Computed values

1. hydroxylated (101) face of α-cristobalite (SiO2) bearing 4.9 Q³ silanols per nm², etch step (*O)3TiF + HCl(g) → (*O)2TiClF···*OH (HCl adding across the Ti-O back bond; Ti in place of the reacting Si atom), A_cell = 1.63 nm²: r²SCAN+rVV10 Ti-Cl distance at the transition state (a bond that the reaction forms) 2.85 Å, O-H distance at the transition state (a bond that the reaction forms) 1.26 Å, chlorine–hydrogen separation in the transition state for the bond that breaks 1.50 Å, lower limit for the imaginary reaction-coordinate frequency of the activated complex 377 1/cm